First-principles data

When WCo₅PtAl (Amm2, orthorhombic) is calculated with PBEsol, the total magnetic moment per atom is 0.39 μ_B/atom.
We ran r2SCAN on BaRhIn₂ (Cmcm, orthorhombic) and found that its lattice constant a is 4.533 Å, its unit-cell parameter b is 11.49 Å, its lattice parameter c is 8.029 Å, its crystallographic density Dx is 7.460 g/cm^3, its mean nearest-neighbor separation is 2.859 Å and its closest atom–atom distance is 2.801 Å.
When BaSr₅O₆ (C2/m, monoclinic) is calculated with HSE06, the lattice constant a is 6.405 Å, the unit-cell parameter b is 11.10 Å, the lattice parameter c is 6.399 Å, the crystallographic density Dx is 5.201 g/cm^3, the mean nearest-neighbor separation is 2.557 Å and the ∠(a, c) of the conventional cell is 109.5 °.
We ran LDA on Mg2TeS (Cm) and found that its volume per atom is 27.0 A^3/atom.
When Pd2CuIn4 (R-3m) is calculated with r2SCAN, the formation energy is -0.31 eV atom⁻¹.
When a neutral vacancy on the aluminum sublattice (V(Al)) (next to 8 Cu and 4 Mn) in MnCu₄ZnAl₂ (P4/mmm, tetragonal) (periodic cell with 32 atoms) is calculated with PBEsol, the average DOS within approximately ±0.4 eV of the Fermi level is 0.415 states/eV per atom, the spin polarization around the Fermi energy is -21.32 %, the net μ_spin per cell is 13.28 μB and the maximum local spin moment is 3.270 μB.
When Si3Te4 (C2/m) is calculated with SevenNet-l3i5 (machine-learned potential), the volume per atom is 27.1 A^3/atom.
When a two-dimensional structure of Mg₂VBr₆ (C2/m, monoclinic) (1 layer thick) is calculated with LDA, the total magnetic moment per atom is 0.33 μ_B/atom.
We ran HSE06 on the KIrSe₂ (11-20) surface (R-3m, rhombohedral) (9.7 Å thick layer) and found that its E_vac − E_VBM is 4.00 eV.
When TiTaIr₂Co₄ (Pmm2, orthorhombic) is calculated with PBEsol, the average DOS within approximately ±0.4 eV of the Fermi level is 1.029 states/eV per atom.
When a neutral vacancy on the rhodium sublattice (v(Rh)) in V₆RhPd (Pm-3, cubic) (32-atom supercell, referenced to the pure elements) is calculated with r2SCAN, the formation enthalpy is 4.71 eV.
When neutral hydrogen in an interstitial position (Hᵢ) in Ta₂Mo (I4/mmm, tetragonal) (periodic cell with 27 atoms) is calculated with r2SCAN, the maximum change in position of a host atom is 0.059 Å.
We ran HSE06+D3(BJ) on an iodine dopant on a sulfur site (I(S)) (site 4 of 10) in Hf₂Zr₂NbS₁₀ (P3m1, trigonal) (1-in-30 replacement) (remark: doubtful: it includes the strain energy of another functional's geometry) and found that its substitution energy is 0.75 eV.
When beta-PbO (Pbcm) is calculated with rev-vdW-DF2, the electron band mass is 0.33 m0.
When Ni substituting for Pt (site 4 of 4) in La7RuPt4 (Cm) (1 in 12) is calculated with r2SCAN, the average DOS within approximately ±0.4 eV of the Fermi level is 0.730 states/eV per atom.
When the (010) surface of Ti3Ir (Immm) (6.6 Å film) is calculated with PBEsol, the average DOS within approximately ±0.2 eV of the Fermi level is 1.472 states/eV per atom.
When the PbSn₂Te₃ (010) surface (Immm, orthorhombic) (12.7 Å thick layer) is calculated with SCAN+rVV10 (remark: doubtful: it includes the strain energy of another functional's geometry), the surface energy γ is 0.27 J/m2.
When SnPt₄Se₁₀ (P-3m1, trigonal) is calculated with rVV10, the average DOS within approximately ±0.4 eV of the Fermi level is 0.267 states/eV per atom.
We ran PBEsol+DMFT on an iron dopant on a manganese site (Fe(Mn)) (site 2 of 2) in MnBi₂S₄ (P-1, triclinic) (1-in-4 replacement) (remark: not the ground state) and found that its largest paramagnetic-state d-shell local moment at long times is 4.772 μB and its maximum short-time (τ = 0) d-shell moment is 4.797 μB.
When YTeBr (Pmmn, orthorhombic) is calculated with r²SCAN+D3(BJ), the formation energy is -1.98 eV atom⁻¹.
We ran PBEsol on the EuH₂ (001) surface (Pnma, orthorhombic) (10.4 Å thick layer) and found that its surface energy γ is 0.86 J/m2.
We ran LDA on SnGe (P6₃/mmc, hexagonal) and found that its average DOS within approximately ±0.4 eV of the Fermi level is 0.089 states/eV per atom.
When the CaYAuGe (110) surface (F-43m, cubic) (5.0 Å thick layer) is calculated with HSE06, the calculated direct gap Eg,dir is 0.816 eV.
We ran PBEsol+DMFT on TiMo₃C₂N₂ (P3m1, trigonal) and found that its largest paramagnetic-state d-shell local moment at long times is 0.185 μB and its maximum short-time (τ = 0) d-shell moment is 1.729 μB.